Computed values

Task: estimate the r2SCAN+U result for Cr1 Cu1 O8 P2 [#11].
Answer: formation energy from the elements -2.06 eV atom⁻¹

Q: What does r2SCAN meta-GGA give for Al3 La1 Pt4 [#166]?
A: The formation energy from the elements is -1.17 eV atom⁻¹.

Task: estimate the r2SCAN+U result for Ra2Cu2VF12 [P-1].
Answer: formation energy from the elements -3.06 eV atom⁻¹

Task: estimate the r2SCAN meta-GGA result for F6 La1 Rh1 [#148].
Answer: formation energy from the elements -3.07 eV atom⁻¹

Task: estimate the r2SCAN meta-GGA result for PuNbO6 [R-3].
Answer: formation energy from the elements -2.44 eV atom⁻¹

Task: estimate the r2SCAN meta-GGA result for Cu1 Ge1 La3 [#12].
Answer: formation energy from the elements -0.45 eV atom⁻¹

Task: estimate the r2SCAN+U+rVV10 result for Br8 Cs3 Mn2 [#166].
Answer: formation energy from the elements -1.51 eV atom⁻¹

Task: estimate the r2SCAN meta-GGA result for Ag2 Al1 [#11].
Answer: formation energy from the elements -0.05 eV atom⁻¹

Task: estimate the r2SCAN meta-GGA result for Hg4 N6 O19 Pb2 [#227].
Answer: formation energy from the elements -0.52 eV atom⁻¹

Q: What does r2SCAN meta-GGA give for Fr4KLiGa2F12 [R-3m]?
A: The formation energy from the elements is -3.06 eV atom⁻¹.

Task: estimate the r2SCAN+rVV10 result for C26H34N4O6S2 [#2].
Answer: formation energy from the elements -0.26 eV atom⁻¹

Task: estimate the r2SCAN+U+rVV10 result for Cl6 Ti1 V2 [#12].
Answer: formation energy from the elements -1.71 eV atom⁻¹

Task: estimate the r2SCAN meta-GGA result for La2AuGe3 [Fmmm].
Answer: formation energy from the elements -0.88 eV atom⁻¹

Q: What does r2SCAN+rVV10 give for Pb3 Se2 Te1 [#15]?
A: The formation energy from the elements is -0.59 eV atom⁻¹.

Q: What does r2SCAN+rVV10 give for InBr2 [Pnna]?
A: The formation energy from the elements is -0.89 eV atom⁻¹.

Q: What does r2SCAN meta-GGA give for Ga1 Ge1 Pt6 [#121]?
A: The formation energy from the elements is -0.40 eV atom⁻¹.